Compound	Space group	System	Theory	Remark	Result
W2Fe3P	P63/mmc	-	SevenNet-0 (machine-learned potential)	-	B0 220 GPa
beta-Li3TaO4	C2/c	Ni substituting for Li (site 1 of 3), 1 in 12	PBEsol	-	total magnetization of the cell 1 Bohr magnetons; largest local spin magnetic moment μ_spin 0.897 Bohr magnetons
Y2Ni3B6(010)	Cmmm	12.9 Å film	r²SCAN	-	workfunction 3.22 eV
AlB7P6As2	P3m1	neutral B-on-P antisite (site 1 of 6), 48-atom cell, from the pure elements	HSE06	doubtful: it includes the strain energy of another functional's geometry	energy of formation 2.66 eV
NbMoCr2C2	P4mm	-	SCAN+rVV10	-	D(E) averaged from about 0.4 eV below to about 0.4 eV above EF 0.623 states/eV per atom
Ba2P7I	P2_1/m	neutral Ba vacancy (next to 1 I and 10 P), 40-atom cell	r²SCAN	doubtful: the moment doesn't fit the electron count, so bands are partly filled on this k-mesh	total magnetization of the cell 1 Bohr magnetons; largest local spin magnetic moment μ_spin 0.114 Bohr magnetons
LaFeSi3	I4mm	-	LDA	-	calculated energy band gap 0.00 eV
YCoAl2	-	thin film exposing the (001) face, about 14 Å thick	LDA	-	workfunction 3.91 eV
rhenium dioxide trifluoride	P2_1/c	Cl at the O position (site 2 of 2), 1 in 16	r2SCAN+rVV10	-	a-axis lattice constant 5.437 Å; b lattice parameter 4.895 Å; c 12.46 Å; ⟨dNN⟩ at the dopant site 2.204 Å; relative change in volume per atom 4.190 %
Ca2Bi2Se5	P-3m1	As at the Se position (next to 3 Bi), 20% As	HSE06+D3(BJ)	-	calculated maximum gap around the Fermi energy 0.643 eV; calculated energy separation between the highest filled and lowest empty states 0.000 eV
Nb5S2	P-1	neutral Nb vacancy (4-fold site), 28-atom cell	r²SCAN	-	avg. 1NN radial relaxation around the defect (+ outward, − inward) -0.126 Å; maximum host-atom displacement Δr_max 0.241 Å
GaAl4P4As	Imm2	-	PBEsol+D3(BJ)	doubtful: it includes the strain energy of another functional's geometry	formation enthalpy -0.45 eV atom⁻¹